DFT results

ZrO₂ (P4₂/nmc)
functional: HSE03
computed direct band gap: 5.538 eV
lab value: ZrO2 (tetragonal, P42/nmc): smallest direct gap = 5.87 eV (film, nanostructure, 5 nm layers in Al2O3 nanolaminate, Al2O3 absorption subtracted, optical transmission and reflection)